Na3InF6 (space group Fm-3m) / GGA-PBEsol / volume 15.1 Å3/atom
HfGeSi2O8 (space group I-4m2), ε_biax = -3% in the (001) plane / GGA-PBEsol / hole effective mass m_h* harmonically averaged over directions 1.681 m_0 / direction-averaged in-plane stress σ_ip (positive for tension) -12.26 GPa
rock-salt BaS, -2% strain applied along the [001] axis / PET-MAD-S 1.6 (machine-learned potential) / strain energy E_s 4.202 meV per atom / applied uniaxial stress (σ > 0 for tension) -2.122 GPa
Sn3GeO8 (space group Cmmm), -3% strain applied along the [001] axis / GGA-PBE / longest Sn–neighbour distance in the first coordination sphere 2.122 Å / mean strain normal to the load axis 1.121 %